Computed values

crystal; system; theory; remark; q (E_VBM ≤ EF ≤ E_CBM, Si₀.₇₅Ge₀.₂₅) [e]
O vacancy with added OH near the interface of SiO2 on Si0.75Ge0.25(001) strained to Si; 0.3 Å from interface 1 on the Si₀.₇₅Ge₀.₂₅ side; DFT-r2SCAN; "one site in one model; shallow levels aren't counted; a lower structure may be missing"; 1